PBE0-D3(BJ) on r²SCAN+rVV10 geometries run on FSG (SiOF) with 7 at.% F (modeled as Si36F8O68), reaction Si-O + H2O → Si-OH + H-O of one molecule with one Si-O bond, at one 1.62 Å bond picked as typical, with the attacked Si bonded to 4 O, and the leaving O to 2 Si at an angle of 135° to the bond (remark: the same calculation in r2SCAN+rVV10 missed its lab check on reaction energies; the glass is a bond-switching model) finished: reaction energy (from the free gas and the empty glass, negative if favourable) = 0.46 eV
optB88-vdW//r²SCAN+rVV10 run on bare Mo(110), reaction C4H10N* → C4H8 + NH2* at a full inhibitor layer of butylamine (bound by BuNH2 → C4H10N* + ½ H2; 5.9 per nm²), 1.54 nm² cell (remark: r2SCAN+rVV10 missed its lab check on layers' densities and losses) finished: reaction energy (to the adsorbed products) = 1.04 eV, reaction energy (to the separated products) = 1.62 eV, desorption energy of the gaseous product = 0.58 eV
ωB97M-V//r²SCAN+rVV10 run on α-cristobalite SiO2(101) surface with a single-silanol density of 4.9 nm⁻², reaction O-[C3H9Si]* + Ru(EtCp)2 → O-Ru(EtCp)* + [C3H9Si]EtCp (Ru(EtCp)2 = bis(ethylcyclopentadienyl)ruthenium) at a full inhibitor layer of (dimethylamino)trimethylsilane (bound by SiMe3(NMe2) + H* → SiC3H9* + C2H7N; 2.5 per nm²), less one molecule per cell,, 1.63 nm² cell (remark: not checked against measurements; the separated products may be too high) finished: reaction energy (from the separated reactants to the separated products) = 3.50 eV
r²SCAN+rVV10 run on clean (100)-oriented TiN surface, reaction [C2H3O2]* + MoOCl4 → Cl* + [C2H3O2]MoOCl3* at a full inhibitor layer of acetic acid (bound by AcOH → C2H3O2* + ½ H2; 5.6 per nm²), 1.78 nm² cell (remark: not checked against measurements) finished: reaction energy (from the separated reactants to the adsorbed products) = -1.72 eV
RPBE//r²SCAN+rVV10 run on H-covered diamond(111), reaction H* + H* → H2(g) (recombinative desorption) at two neighbouring top atoms (C-H and C-H), 0.88 nm² cell (remark: not checked against measurements; a structure isn't fully relaxed) finished: reaction energy (to the adsorbed products, before desorption) = 3.90 eV, desorption energy of the gaseous product = -0.04 eV
rev-vdW-DF2 run on CH3N(CH3)CH2CN(CH2)CH3(a) → CH3N(CH3)CH2CN(CH)CH3(a) + H(a) on CoAl(110)-Al/Co (remark: not checked against measurements) finished: reaction energy (each species adsorbed separately) = -0.44 eV
RPBE//r²SCAN+rVV10 run on bare Rh(111), reaction B2H6 → H* + B2H5* (dissociative adsorption), 0.99 nm² cell (remark: not checked against measurements; its electronic state is in doubt; other bonds change too; r2SCAN+rVV10's magnetism here may be an artefact) finished: reaction energy (from the separated reactants to the product) = -0.88 eV
RPBE//rev-vdW-DF2 run on reaction AlH(N(CH3)2)2* → AlH(N(CH3)2)* + N(CH3)2* on Al/Ni-terminated NiAl(110) (remark: this method puts whole depositions too far uphill) finished: reaction energy (each species adsorbed separately) = 0.74 eV